DFT results

Formula & Symmetry & Case & Functional & Remark & Result \\
\hline
monoclinic Ag$_4$Al$_3$ & C2/m, no. 12 & (110) surface plane, t$_{film}$ = 8.3 Å & DFT (PBEsol) & doubtful & electronic DOS in a window of about ±0.2 eV centered on the Fermi energy 0.288 states/eV per atom \\
YAuSi & P-6m2 & (11-20) surface, 10.7 Å film & r²SCAN+SOC & - & electronic DOS in a window of about ±0.2 eV centered on the Fermi energy 0.427 states/eV per atom \\
monoclinic Nb$_3$Al$_8$ & C2/m, no. 12 & (100) surface plane, t$_{film}$ = 13.8 Å & vdW-DF2 & - & electronic DOS in a window of about ±0.2 eV centered on the Fermi energy 0.392 states/eV per atom \\
rhombohedral LaYBiTe & R3m, no. 160 & (11$\bar{2}$0) surface plane, t$_{film}$ = 9.0 Å & SCAN+rVV10 & - & electronic DOS in a window of about ±0.2 eV centered on the Fermi energy 0.575 states/eV per atom \\
monoclinic BaAg$_2$Bi$_2$ & P2$_1$/m, no. 11 & - & DFT (PBEsol) & - & electronic DOS in a window of about ±0.2 eV centered on the Fermi energy 0.369 states/eV per atom; polycrystalline shear modulus in the Voigt-Reuss-Hill approximation 18.41 GPa; E$_{Hill}$ 49.52 GPa; Poisson's ratio (Hill) 0.345; speed of sound (longitudinal, polycrystalline) 2.926 km/s; transverse elastic wave velocity in the polycrystal 1.424 km/s \\
PtAg$_5$ & - & (10-10) film, thickness ≈ 13 Å, indexed as {11-20} in the underlying hexagonal cell, Cu substituted for the outermost Ag & HISS & - & electronic DOS in a window of about ±0.2 eV centered on the Fermi energy 0.226 states/eV per atom \\
Ta$_5$Sn & - & (010) film, slab thickness ca. 14 Å, Miller indices {110} in the underlying cubic lattice, W substitution at the outermost Ta positions & hybrid DFT (HSE06) & - & electronic DOS in a window of about ±0.2 eV centered on the Fermi energy 0.514 states/eV per atom \\
Au8In2Ge & Immm & (001) surface, 5.9 Å film & DFT (r2SCAN) & doubtful & electronic DOS in a window of about ±0.2 eV centered on the Fermi energy 0.320 states/eV per atom \\
La2AuZnSi2 & P-6m2 & (11-20) surface, 6.4 Å film & DFT (r2SCAN) & - & electronic DOS in a window of about ±0.2 eV centered on the Fermi energy 0.506 states/eV per atom \\
tetragonal VO & P4/nmm, no. 129 & (100) surface plane, t$_{film}$ = 7.0 Å & r²SCAN+D3(BJ) & - & electronic DOS in a window of about ±0.2 eV centered on the Fermi energy 0.683 states/eV per atom \\
tetragonal Rh$_3$In & I4/mmm, no. 139 & (100) surface plane, t$_{film}$ = 3.9 Å & r²SCAN+SOC & - & electronic DOS in a window of about ±0.2 eV centered on the Fermi energy 1.387 states/eV per atom \\
HgTl & - & (110) film, thickness ~11 Å, Mg replacing the outermost Hg atoms & HSE03 & doubtful & electronic DOS in a window of about ±0.2 eV centered on the Fermi energy 0.428 states/eV per atom \\
AuAg & Pmma & (001) surface, 10.0 Å film & r²SCAN+rVV10+SOC & - & electronic DOS in a window of about ±0.2 eV centered on the Fermi energy 0.282 states/eV per atom \\
orthorhombic SrMgPtGa$_2$ & Imm2, no. 44 & (100) surface plane, t$_{film}$ = 8.7 Å & r²SCAN+SOC & - & electronic DOS in a window of about ±0.2 eV centered on the Fermi energy 0.618 states/eV per atom \\
rhombohedral Ti$_6$GaN & R$\bar{3}$, no. 148 & (11$\bar{2}$0) surface plane, t$_{film}$ = 11.5 Å & DFT (r2SCAN) & - & electronic DOS in a window of about ±0.2 eV centered on the Fermi energy 1.076 states/eV per atom \\
tetragonal Hf$_3$Se$_2$ & I4/mmm, no. 139 & sheet, 3-layer & rVV10 & - & electronic DOS in a window of about ±0.2 eV centered on the Fermi energy 0.324 states/eV per atom \\
tetragonal Mg$_4$GaSn$_5$ & P4/mmm, no. 123 & - & r²SCAN+rVV10 & - & electronic DOS in a window of about ±0.2 eV centered on the Fermi energy 0.405 states/eV per atom \\
Ru2CuAl6 & C2/m & (100) surface, 16.7 Å film & DFT (PBEsol) & - & electronic DOS in a window of about ±0.2 eV centered on the Fermi energy 0.328 states/eV per atom \\
hexagonal WRh$_5$ & P$\bar{6}$2m, no. 189 & (10$\bar{1}$0) surface plane, t$_{film}$ = 4.1 Å & DFT (r2SCAN) & - & electronic DOS in a window of about ±0.2 eV centered on the Fermi energy 1.494 states/eV per atom \\
WMoRu6 & P-3m1 & (10-10) surface, 9.4 Å film & hybrid DFT (HSE06) & - & electronic DOS in a window of about ±0.2 eV centered on the Fermi energy 0.588 states/eV per atom \\
Ti2Cr2CN3 & R-3m & (11-20) surface, 5.9 Å film & hybrid DFT (HSE06) & - & electronic DOS in a window of about ±0.2 eV centered on the Fermi energy 0.169 states/eV per atom; spin polarization near E$_F$ -16.46 %; maximum site-projected spin moment 2.256 μ_B \\
monoclinic TaSn$_2$SSe$_5$ & Cm, no. 8 & - & HSE12 & - & electronic DOS in a window of about ±0.2 eV centered on the Fermi energy 0.144 states/eV per atom \\
Rh4InSn6 & I-42m & (001) surface, 9.7 Å film & r²SCAN+SOC & doubtful & electronic DOS in a window of about ±0.2 eV centered on the Fermi energy 0.438 states/eV per atom \\
V$_3$Rh$_7$ & - & (100) film, ~13 Å slab cut parallel to the {110} planes of the cubic parent structure & DFT (PBEsol) & - & electronic DOS in a window of about ±0.2 eV centered on the Fermi energy 0.935 states/eV per atom \\
tetragonal IrAu$_8$ & I4/mmm, no. 139 & (110) surface plane, t$_{film}$ = 6.1 Å & DFT (r2SCAN) & - & electronic DOS in a window of about ±0.2 eV centered on the Fermi energy 0.568 states/eV per atom \\
monoclinic Sr$_3$Au$_2$Ga$_4$ & C2/m, no. 12 & (010) surface plane, t$_{film}$ = 9.0 Å & HSEsol & - & electronic DOS in a window of about ±0.2 eV centered on the Fermi energy 0.521 states/eV per atom \\
tetragonal ordered Ta$_{0.5}$Nb$_{0.5}$Mo & P4/mmm, no. 123 & - & r²SCAN+SOC & - & electronic DOS in a window of about ±0.2 eV centered on the Fermi energy 0.590 states/eV per atom; ⟨v$_F$⟩ 7.295 10⁵ m/s \\
HfPdZn2 & F-43m & (110) surface, 6.7 Å film & MS-PBEl & - & electronic DOS in a window of about ±0.2 eV centered on the Fermi energy 0.643 states/eV per atom \\
tetragonal SrCa$_2$Zn$_2$ & I4/mmm, no. 139 & (100) surface plane, t$_{film}$ = 7.4 Å & hybrid DFT (HSE06) & - & electronic DOS in a window of about ±0.2 eV centered on the Fermi energy 0.649 states/eV per atom \\
HfTa5W6 & Immm & (001) surface, 13.7 Å film & r²SCAN+SOC & - & electronic DOS in a window of about ±0.2 eV centered on the Fermi energy 0.944 states/eV per atom \\
Y$_2$PtSi & - & (001) film, ~7 Å thick, indexed on the ordered crystal's axes, outermost Y replaced by Sc & HSEsol+SOC & - & electronic DOS in a window of about ±0.2 eV centered on the Fermi energy 0.258 states/eV per atom \\
tetragonal ScCoC$_2$ & P4/nmm, no. 129 & (100) surface plane, t$_{film}$ = 5.0 Å & HISS & - & electronic DOS in a window of about ±0.2 eV centered on the Fermi energy 0.192 states/eV per atom \\